Crystal  Case  Theory  Remark  Change in transition-state energy from the clean surface, with both energies relative to the gas [eV]
elementary step CH3OH* → CH3O* + H* on Ru(0001) precovered with 1.9 cyclopentadienyl groups per nm²  simulation cell of 1.59 nm² in the surface plane  optB88-vdW//rev-vdW-DF2  the same calculation in rev-vdW-DF2 missed its lab check on clean surfaces' barriers; the clean surface's cell may differ in width  -0.11
reaction Mo((CH3)3CN)2Cl2* + Si* → Mo((CH3)3CN)2Cl* + SiCl* on Mo(110) precovered with 11.4 Si per nm²  simulation cell of 1.75 nm² in the surface plane  rev-vdW-DF2  this method missed its lab check on clean surfaces' barriers; the surface itself rearranges; the clean surface's cell may differ in width  2.78